DFT results

MgGeBi$_{2}$ (space group P$\bar{4}$m2, no. 115) by r²SCAN+rVV10 -> magnetic moment 0.00 μB per atom